Calculated properties

According to rev-vdW-DF2, *HCO → *CH + *O on Mo(110) predosed with oxygen to 10.7 atoms nm⁻² (slab cell with a surface area of 1.12 nm²) (remark: the layer has a lower arrangement that the search missed) has a magnitude of the imaginary vibrational wavenumber at the saddle point, slab kept rigid of 369 cm-1.

At the optB88-vdW//rev-vdW-DF2 level, Zr(cyclo[C(CH3)CHCCHCH])(CH3O)(MeCp)(CH3) adsorbed on Al-terminated D023-ZrAl3(110) (remark: the same calculation in rev-vdW-DF2 missed its lab check) shows a reaction energy to form it from solid zirconium and gaseous CH4, H2O and H2 of 9.33 eV.

At the PBEsol level, cubic zirconium(III) nitride in Fm-3m ((111) biaxial tension, equal in-plane strains, zero out-of-plane normal stress) shows a mean in-plane Cauchy stress at a biaxial strain of 0.8% of 3.59 GPa, a mean in-plane Cauchy stress at a biaxial strain of 2% of 8.72 GPa, a mean in-plane Cauchy stress at a biaxial strain of 4% of 16.9 GPa, a mean in-plane Cauchy stress at a biaxial strain of 6% of 24.4 GPa, a mean in-plane Cauchy stress at a biaxial strain of 8% of 30.7 GPa and a mean in-plane Cauchy stress at a biaxial strain of 10% of 36.1 GPa.

At the r2SCAN ΔSCF level, a Ga atom (neighbours O at 1.94, 1.95, 1.98, 1.98 and 1.99 Å; H at 1.83 Å; nearest metal In at 2.86 Å; 1.83 Å from the defect) at an O vacancy holding one H (charge +1; as H on metal; the missing O was bonded to 2 In and 1 Ga; nearest metals In at 1.9 Å, Ga at 2.0 Å, In at 2.5 Å, In at 3.4 Å and In at 3.4 Å) in amorphous In-Ga mixed oxide with a molar In-to-Ga ratio of 2:1 (remark: not checked against measurements; a learned potential made the glass; without the cell's charged background, about 0.2 eV higher per unit of positive charge) shows a XPS chemical shift ΔEb of the Ga 2p level relative to its mean in the defect-free film of -0.31 eV.

According to r2SCAN, a Ga vacancy near the interface of SiO2 on the polar faces of Al0.25Ga0.75N (Al0.25Ga0.75N side of interface 1 (metal face (0001), against SiO2), 5.8 Å deep, coordinated by 4 N) (remark: one site in one model; the same calculation in HSE06 missed its lab check) has a (0/-1) charge transition level above the VBM of Al0.25Ga0.75N of 1.05 eV.

According to r2SCAN+rVV10, the etch step Cl2(g) → Cl (held as an anion, near the surface but with no covalent bond to it) + Cl (on the site's own Si and its neighbour Si), with the surface's Si-Si parted (the first reaction of Cl2 near the Si-Ge back bond of (*Ge)(*Si)(*SiCl)SiCl; Ge in place of one of the site's Si neighbours) on chlorine-passivated Si(100)-2×1 surface with one chlorine atom on each dimer atom (A_cell = 1.18 nm²) has a ZPE(TS) − ZPE(adsorbed reactant) of -0.01 eV, a ZPE(TS) − ZPE(separated reactants) of 0.00 eV, a ZPE(adsorbed reactant state) − ZPE(separated reactants) of 0.01 eV and a ZPE(product) − ZPE(separated reactants) of 0.03 eV.

At the r2SCAN level, an O atom (bonded to 3 In and 1 Zn; 2.99 Å from the defect) at an O vacancy holding one H (charge +1; as H on metal; the missing O was bonded to 4 In; nearest metals In at 2.0 Å, In at 2.4 Å, In at 2.5 Å, In at 2.7 Å and Zn at 3.1 Å) in amorphous In-Zn mixed oxide with a molar In-to-Zn ratio of 5:1 (remark: such values missed their lab check; a learned potential made the glass) shows a NQCC C_Q for ¹⁷O of 2.03 MHz and a ηQ of 0.83.

According to r2SCAN on HSE06 geometries, a lanthanum–yttrium defect pair (La_Al–Y_Al) in alpha-aluminum(III) oxide (charge +1, spin 1/2, about C1 symmetry, nucleus: O with 4 Al at 1.82 to 1.98 Å, 2.76 Å from the atom with the most spin) (remark: in a test radical the isotropic part was over 25% off the all-electron value) has a ¹⁷O A_iso of -4.19 MHz and an anisotropic part b of the ¹⁷O hyperfine interaction (A∥ = a_iso + 2b) of -4.19 MHz.

At the RPBE//rev-vdW-DF2 level, the reaction ZrF4* + SiI3* → ZrF3* + SiFI3* on Si-terminated ZrSi2(021) (axes c < a < b) (remark: further bonds break past the saddle) shows an ETS − EIS, with the reactants adsorbed separately as the initial state of 0.85 eV.

According to HISS, nitrogen substituting for oxygen near the interface of amorphous Al2O3 on amorphous InGa3Zn2O8 (in the amorphous InGa3Zn2O8, 6.3 Å away from interface 1) (remark: one site in one model; includes a wider rearrangement of the stack; an unsure charge correction; the same calculation in HSE06 missed its lab check) has a (+5/+4) charge transition level above the VBM of amorphous InGa3Zn2O8 of 2.16 eV.

At the HSE06 level, zinc substituting for zirconium in monoclinic zirconium(IV) oxide in P2_1/c (total magnetic moment 2 μB for q = +2 and 1 μB for q = +1) (remark: the same atoms are lower as another defect; one charge is never the lowest (negative U); from an extrapolated curve; such barriers missed their lab check, and real ones can be far lower) shows a Marcus activation energy for electron capture by the defect in charge state +2 of 2.21 eV.

According to PBEsol, diffusion of the W vacancy along the (112)[1-10] symmetric tilt grain boundary in C11b WSi2 (remark: not checked against measurements) has a barrier height for diffusive migration along [1-10] of 3.64 eV.

According to r2SCAN molecular dynamics, the recoil ejection of Al from the surface of uncovered Al(100) substrate (outward normal kick of 12.36 eV, Al site with 12 Al-Al bonds to the surface, 2.03 Å down from the uppermost atom, 1.27 nm² surface cell at 0 K, one trajectory) has an E_kin,⊥ of the Al atom at 5.79 fs of 11.59 eV, an E_kin,⊥ of the Al atom at 11.97 fs of 9.18 eV, an E_kin,⊥ of the Al atom at 17.89 fs of 6.59 eV, an E_kin,⊥ of the Al atom at 26.33 fs of 5.08 eV, an E_kin,⊥ of the Al atom at 35.3 fs of 5.13 eV and an E_kin,⊥ of the Al atom at 42.75 fs of 5.01 eV.

According to r2SCAN, a Zn atom (bonded to 4 O; to 5 O without the defect; 3.63 Å from the defect) at an O vacancy holding two H (charge +2; as one H on metal and a hydroxyl; the missing O was bonded to 3 Ga; nearest metals Ga at 1.5 Å, Zn at 2.9 Å, Ga at 3.0 Å, Ga at 3.0 Å and Ga at 3.0 Å) in a-In–Ga–Zn–O with cation ratio In:Ga:Zn = 1:4:1 (remark: such values missed their lab check; a learned potential made the glass; includes a lasting rearrangement of the glass) has an electric quadrupole interaction constant C_Q(⁶⁷Zn) of -19.7 MHz and a ηQ of 0.56.

According to DD-PBE0, H interstitial in 1:1:1 (In:Ga:Mg) amorphous In-Ga-Mg oxide (18 sampled electron trap sites, EF at the CBM) (remark: a learned potential made the glass; not checked against measurements) has a sites stable in the -1 charge state, as a share of all sites of 78 % and a sites stable in the +1 charge state, as a share of all sites of 22 %.

According to r2SCAN+rVV10, the reaction Si-O + CH3OH → Si-OCH3 + H-O of one molecule with one Si-O bond in phosphosilicate glass with one P to eight Si (modelled as Si32P4O74) (at one 1.61 Å bond picked as typical, with the attacked Si bonded to 4 O, and the leaving O to 2 Si at an angle of 162° to the bond, in the product) (remark: the glass is a bond-switching model) has an atoms-in-molecules (AIM) charge on the Si undergoing attack of 3.26 e, a partial charge (Bader) on the leaving O of -1.46 e, an atoms-in-molecules (AIM) net charge of the molecule's oxygen of -1.38 e and a Bader charge of the transferred hydrogen of 0.66 e.